First-principles data

We ran LAK on r2SCAN geometries on MgZnO2 in space group Pmc2₁ with 3.12% Nb substitution on the Zn sublattice, 6.6×10²⁰ cm⁻³ (ordered alloy supercell, periodic charge-neutral doping, pristine r2SCAN lattice constants, SOC not included) (remark: not checked against measurements) and found that its share of the conduction band edge on Nb is 11 % and its spin splitting of the conduction band edge (minority minus majority) is 0.029 eV.